Calculated properties

compound  functional  result
NbAu2(10-11)/Ti9Se2(010) interface  r2SCAN+rVV10  work of separation 2.45 J/m²; shortest distance across 2.55 Å; contact potential 0.685 eV
PbS(100) on a CaSe(100) substrate, lattice match 2  r2SCAN+rVV10 with HSE06 band edges  valence offset (film less substrate) 0.780 eV; conduction offset (film less substrate) -1.62 eV
In0.6875Al0.0625Ga0.25As/In0.5Al0.25Ga0.25As0.875Sb0.125 interface, coherently strained to (001)-oriented InP  HSE06+SOC  electron barrier from the first layer into the second 0.282 eV; hole barrier from the first layer into the second -0.0483 eV; calculated first layer's gap 0.578 eV; calculated second layer's gap 0.812 eV
Fm-3m Ir(100) on C2/m Al2O3(100)  r2SCAN+rVV10  shortest distance across 2.30 Å; interface dipole 1.36 eV